Computed values

Compound, Symmetry, Method, Energy of mixing from V2MoPd and W2MoPd in the P4/nmm structure [meV/atom]
VWMoPd, "I4mm, No. 107", HSE06, 12.14